Calculated properties

| Compound | Space group | Functional | DOS near E_F (about ±0.2 eV) [states/eV per atom] |
|---|---|---|---|
| CaAg5 | F-43m | SCAN | 0.414 |